Calculated properties

Task: estimate the PBEsol result for Zr at the La position in LaRu3Si2 (P6/mmm, #191) (substituted fraction x = 1/9) (remark: doubtful: the cells may differ in a second way, such as a distortion that only some of them made, so their differences needn't come from the stated change).
Answer: ΔE_sub 0.0 eV

Q: What does r²SCAN+rVV10 give for Br at the S position in HfSnSSe3 (P3m1, #156) (substituted fraction x = 1/4) (remark: doubtful: it includes the strain energy of another functional's geometry)?
A: The ΔE_sub is -0.1 eV.

Task: estimate the TPSS result for In substituting for Si (site 2 of 4) in Si3C2Ge (Pmm2) (1 in 12) (remark: doubtful: it includes the strain energy of another functional's geometry).
Answer: ΔE_sub 0.0 eV

Q: What does PBE+D3(BJ) give for P substituting for Se (site 1 of 3) in HfSn4S7Se3 (P1) (1 in 6)?
A: The ΔE_sub is 1.8 eV.

Q: What does rVV10 give for vanadium at the Mo position in WMoSTe3 (P3m1, #156) (substituted fraction x = 1/4)?
A: The ΔE_sub is 0.1 eV.

Task: estimate the MACE-MPA-0 (machine-learned potential) result for N at the O position (site 2 of 2) in GaAlO3 (R3, #146) (substituted fraction x = 1/24).
Answer: ΔE_sub 4.7 eV

Task: estimate the PBEsol result for Se at the Sb position (4-fold site) in beta-antimony tetroxide (C2/c, #15) (substituted fraction x = 1/12).
Answer: ΔE_sub 3.7 eV

Q: What does PBE+D3(BJ) give for As at the Se position (next to 3 Mo) in TiMoSe4 (P-6m2, #187) (substituted fraction x = 1/16)?
A: The ΔE_sub is 1.4 eV.

Task: estimate the LDA result for Hg substituting for In (site 1 of 2) in ZnIn2Se4 (I-4) (1 in 10).
Answer: ΔE_sub 1.6 eV

Q: What does r²SCAN+rVV10 give for Ge at the Sb position (next to 2 S, 1 Se and 3 Te) in Sb2SeSTe (P2/m, #10) (substituted fraction x = 1/16) (remark: doubtful: it includes the strain energy of another functional's geometry)?
A: The ΔE_sub is 0.3 eV.

Q: What does PET-OMat-S (machine-learned potential) give for Ti at the La position in LaGaO3 (lanthanum gallate) (Imma, #74) (substituted fraction x = 1/6)?
A: The ΔE_sub is 3.0 eV.

Q: What does r²SCAN give for Pb at the Al position in cubic Laves phase CaAl2 (substituted fraction x = 1/32)?
A: The ΔE_sub is 0.2 eV.